YPd4Ag (F-43m, cubic)
functional: PET-OMat-S (machine-learned potential)
B_0: 122 GPa

chalcopyrite BeSiN2, -1% (110) biaxial strain
functional: r²SCANh
calculated minimum direct band gap: 4.856 eV

Ca2AlSn3Ge4 (Cm, monoclinic)
functional: HSE06
calculated E_gap: 0.00 eV

Ag3PS4 (Pmn21, orthorhombic)
functional: GGA-PBEsol
remark: doubtful
orientationally averaged electronic relative permittivity ε_r,∞: 7.869
zero-frequency electronic refractive index (directional average): 2.805

RbLiO (P4/nmm, tetragonal)
functional: LDA
remark: doubtful: it relaxed to a cell whose proportions differ from the given one's by over 8%
conduction-band effective mass: 0.44 m_0

ScTlS2 (R-3m, rhombohedral)
functional: HSE06
conduction-band effective mass: 0.67 m_0

Zn3CdHg2Se4Te2 (Cm, monoclinic)
functional: r²SCAN
maximum zone-centre phonon frequency ω_max of the modelled cell: 200.5 cm-1
excess enthalpy over a mechanical mixture of P3m1 Cd2HgSe2Te and P3m1 Zn2HgSe2Te: 8.411 meV atom⁻¹

Sc2InAlN4 (P2/m, monoclinic)
functional: r²SCAN
lattice parameter a: 5.382 Å
cell length b: 3.169 Å
unit-cell parameter c: 5.487 Å
density ρ: 5.418 g/cc
average nearest-neighbor distance: 2.185 Å
β (conventional cell): 109.5 °

Ga4PAsSb2 (Pmm2, orthorhombic)
functional: GGA-PBEsol
remark: without LO-TO splitting
highest optical phonon frequency at Γ: 324 cm-1

Au2InSi3 (P-4m2, tetragonal)
functional: r²SCAN
mean density of states in a window of roughly ±0.2 eV centred on E_F: 0.329 states/eV per atom
intraband plasma frequency ω_p (isotropic average): 5.317 eV
intraband plasma frequency ω_p (E ∥ ab): 5.188 eV
Drude plasma energy ħω_p along the c axis: 5.566 eV
ρ_0λ averaged over transport directions: 13.79 10⁻¹⁶ Ω m²
basal-plane ρλ: 13.96 10⁻¹⁶ Ω m²

ullmannite-type IrSbS
functional: GGA-PBEsol
low-frequency dielectric constant: 22.0

B82-Zr2Al (P63/mmc)
functional: PET-MAD-S 1.6 (machine-learned potential)
remark: without LO-TO splitting
highest optical phonon frequency at Γ: 291 cm-1